First-principles data

Q: What does r²SCAN+rVV10//rev-vdW-DF2 give for IrCl(CO)3 adsorbed on Ir(111) already carrying 3.9 C2H5 adsorbates per square nanometre (in-plane cell area 1.03 nm²) (remark: the same calculation in rev-vdW-DF2 missed its lab check on clean surfaces; the layer rearranges into a higher form than its reference, and a lower one may exist; an adsorbed state may be short-lived; it may split as it lands)?
A: The adsorption energy (negative if bound) is -3.28 eV and the change in adsorption energy from the clean surface (positive if weaker) is 0.68 eV.

Task: estimate the rev-vdW-DF2 result for CH2CHCHCO(ads) on RuAl(110) with Al/Ru termination (remark: this method missed its lab check).
Answer: adsorption energy (negative if bound) -2.82 eV and formation energy (against CH4(g), H2O(g) and H2(g)) 3.60 eV

Q: What does r²SCAN+rVV10 give for O3 adsorbed on TiN(111) terminated by a complete F layer on the sites of the next N layer (adsorbed as the whole molecule, 1.08 per square nanometre) (remark: not checked against measurements; an idealized termination; at best metastable, as a reacted form is lower in r2SCAN+rVV10; a bond of the surface opens)?
A: The adsorption energy (negative if bound) is -3.06 eV.

Task: estimate the r²SCAN+rVV10 result for SiMe3Cl adsorbed on fluorinated hexagonal La2O3(0001), with 15.0 F per nm² (adsorbed as the whole molecule, 0.83 per square nanometre) (remark: not checked against measurements; one of several forms of this termination; the surface is metastable, as it has a lower form).
Answer: adsorption energy (negative if bound) -0.69 eV

Task: estimate the r²SCAN+rVV10//rev-vdW-DF2 result for CH3CH2OH adsorbed on Rh(111) already carrying 3.0 PF3 adsorbates per square nanometre (in-plane cell area 1.01 nm²) (remark: the same calculation in rev-vdW-DF2 missed its lab check on clean surfaces; the slab's lower magnetic state isn't used).
Answer: adsorption energy (negative if bound) -1.08 eV and change in adsorption energy from the clean surface (positive if weaker) -0.13 eV

Q: What does RPBE//rev-vdW-DF2 give for HCOOH adsorbed on Mo(110) already carrying 7.1 CO adsorbates per square nanometre (in-plane cell area 1.12 nm²) (remark: the same calculation in rev-vdW-DF2 missed its lab check on clean surfaces)?
A: The adsorption energy (negative if bound) is -0.20 eV and the change in adsorption energy from the clean surface (positive if weaker) is 0.47 eV.

Q: What does optB88-vdW//rev-vdW-DF2 give for a SiH3CH3 adsorbate on Si-terminated TaSi2(10-12) bearing 6.5 I atoms nm⁻² (in-plane cell area 1.53 nm²) (remark: the same calculation in rev-vdW-DF2 missed its lab check on clean surfaces; the surface itself rearranges; an adsorbed state may be short-lived)?
A: The adsorption energy (negative if bound) is -0.35 eV.

Q: What does rev-vdW-DF2//r²SCAN+rVV10 give for CHF3 adsorbed on Ge(100)-(2×1) with one OH and one H per dimer, all OH on the same side of the row (adsorbed as the whole molecule, 0.78 per square nanometre) (remark: not checked against measurements)?
A: The adsorption energy (negative if bound) is -0.32 eV.